orthorhombic C5H9N2O8Yb (No. 20) by r2SCAN+rVV10 -> electron occupation of the 2p subshell per nitrogen atom 4.1, centre of gravity of the occupied N 2p states with respect to the top of the valence band -5.49 eV, electron occupation of the 1s subshell per hydrogen atom 0.7, centre of gravity of the occupied H 1s states with respect to the top of the valence band -6.22 eV, electron occupation of the 5d subshell per ytterbium atom 1.2, centre of gravity of the occupied Yb 5d states with respect to the top of the valence band -4.55 eV
tetragonal Ca2AgZn4Al3 (No. 115) by r2SCAN -> electron occupation of the 4d subshell per silver atom 9.8, Ag 4d-band center vs. EF (occupied states) -5.12 eV, electron occupation of the 3d subshell per zinc atom 10, Zn 3d-band center vs. EF (occupied states) -7.52 eV, electron occupation of the 3p subshell per aluminum atom 3.3, Al 3p-band center vs. EF (occupied states) -2.43 eV
CaIr2Al9 (P6/mmm) by r2SCAN -> electron occupation of the 5d subshell per iridium atom 8.2, Ir 5d-band center vs. EF (occupied states) -4.21 eV, electron occupation of the 3p subshell per aluminum atom 2.2, Al 3p-band center vs. EF (occupied states) -3.82 eV
monoclinic Tl3Sb2AsTe6 (No. 12) by r2SCAN+rVV10 -> electron occupation of the 5p subshell per antimony atom 2.7, centre of gravity of the occupied Sb 5p states with respect to the top of the valence band -3.96 eV, electron occupation of the 4s subshell per arsenic atom 2.0, centre of gravity of the occupied As 4s states with respect to the top of the valence band -10.81 eV, electron occupation of the 4p subshell per arsenic atom 2.9, centre of gravity of the occupied As 4p states with respect to the top of the valence band -4.14 eV